DFT results

LiB6C in Amm2
functional: r²SCAN
mean Bader charge on lithium atoms: 0.87 e
mean Bader charge on boron atoms: 0.09 e
mean Bader charge on carbon atoms: -1.39 e

Ta7Fe3B8 in P6/mmm
functional: r²SCAN
mean Bader charge on tantalum atoms: 1.38 e
mean Bader charge on iron atoms: -0.10 e
mean Bader charge on boron atoms: -1.17 e

LaPdP in P6_3/mmc
functional: r²SCAN
mean Bader charge on lanthanum atoms: 1.67 e
mean Bader charge on palladium atoms: -0.60 e
mean Bader charge on phosphorus atoms: -1.06 e

PdPt2Br6 in C2/c
functional: r²SCAN+rVV10
mean Bader charge on palladium atoms: 0.45 e
mean Bader charge on platinum atoms: 0.36 e
mean Bader charge on bromine atoms: -0.20 e